PBEsol predicts that Sn3Si2GeN8 (Cm) (at 2.5 GPa) (remark: doubtful) has a total (electronic + ionic) dielectric constant of 19.5.

WC predicts that BiO6PbSbSr (F-43m) has a calculated band gap of 1.40 eV.

r2SCAN gives Ta2MoGe2Si4 (C2) a smallest first-neighbour distance of molybdenum of 2.564 angstrom and a largest Mo–ligand distance in the first coordination shell of 2.860 angstrom.

r2SCAN gives Cs2F5NaNbO (I4mm) (+0.5% uniaxial strain along [110]) a density of states within about 0.2 eV of the Fermi energy of 0.547 states/eV per atom, a strain energy of 0.002 meV atom⁻¹ and a uniaxial tensile stress (negative in compression) of 0.233 GPa.

LAK gives ZrTiSn2Se2 (P4mm) (at 2 GPa) a density of states within about 0.2 eV of the Fermi energy of 0.348 states/eV per atom.

LDA gives IrCuAl (Imma) (on the lattice of CoCuAl) a density of states within about 0.2 eV of the Fermi energy of 0.681 states/eV per atom.

r2SCAN gives Al2SSe2 (Cc) an electron effective mass m* of 0.27 m₀.

LDA predicts that Ag2S2SnTe2Zn (Aem2) (remark: doubtful: it includes the strain energy of another functional's geometry) has a ΔE relative to the Fmm2 configuration of 39.81 meV atom⁻¹.

PBEsol gives FeMnNiPt3 (P4mm) (at 2 GPa) (remark: not the ground state) a density of states within about 0.2 eV of the Fermi energy of 1.292 states/eV per atom, a spin polarisation near the Fermi level of 9.84 %, a largest on-site spin moment of 3.319 μB and an orbital contribution to the magnetic moment of the most magnetic element of 0.052 μB.

PET-OMat-S (machine-learned potential) gives CMoNb2 (Cmcm) a heat of formation of -0.02 eV per atom.

r2SCAN predicts that Al2B2Cr3 (Cmmm) (-1% biaxial strain in the (001) plane) (remark: not the ground state) has a largest Al–ligand distance in the first coordination shell of 2.241 angstrom and a strain along the (001) plane normal of 0.584 %.

r2SCAN+rVV10 gives Ti3PtS4Te4 (P2/m) a ρ_calc of 5.618 g/cm^3, a mean NN distance of 2.539 angstrom, a lattice constant a of 6.462 angstrom, a b-axis lattice constant of 3.602 angstrom, a c-axis length of 12.42 angstrom and an angle between the a and c axes of the conventional cell of 91.99 deg.

SCAN gives La3Au3Bi2AsH3 (R3) (remark: doubtful) an electron effective mass m* of 0.70 m₀.

MACE-MPA-0 (machine-learned potential) gives CoPd2Si4Ti2 (P-3m1) a V/N of 15.8 Å³ per atom.

HSE06 predicts that GaMn2Mo (Fm-3m) (remark: doubtful: it includes the strain energy of another functional's geometry) has a heat of formation of 0.04 eV per atom.

vdW-DF2 predicts that YIr2GeP (I4mm) (remark: doubtful: it includes the strain energy of another functional's geometry) has a heat of formation of -0.54 eV per atom.

SevenNet-0 (machine-learned potential) predicts that CrNi2S4 (P-1) (remark: not the ground state) has a heat of formation of -0.46 eV per atom.

PBEsol+SOC predicts that GdNi2P2 (I4/mmm) (-1.6% uniaxial strain along [100]) has a density of states within about 0.2 eV of the Fermi energy of 0.336 states/eV per atom, a largest on-site spin moment of 6.705 μB and a largest single-atom μ_orb (magnitude) of 0.055 μB.

HSE06 predicts that americium tribromide (P63/m) (remark: doubtful) has a calculated band gap of 1.56 eV.

HSE06 predicts that Ag5F4I (I4/m) (+0.75% biaxial strain in the (001) plane) has a calculated E_g^dir of 2.225 eV, a strain energy of 0.513 meV atom⁻¹ and a mean in-plane stress (negative in compression) of 0.733 GPa.

r2SCAN gives CCrN5NbW4 (Pm) a V/N of 10.2 Å³ per atom.

rVV10 predicts that ordered SnS0.25Se1.5Te0.25 (P3m1) (+4.5% uniaxial strain along [11-20], other dimensions held) has a density of states within about 0.4 eV of the Fermi energy of 0.273 states/eV per atom, a strain energy of 13.06 meV atom⁻¹ and a uniaxial tensile stress (negative in compression) of 3.166 GPa.

PBEsol predicts that Ag4Fe11MnNi2Pd2 (I4mm) has a calculated band gap of 0.00 eV.

SOGGA predicts that cadmium zirconate (Pnma) has a bulk modulus of 181 GPa.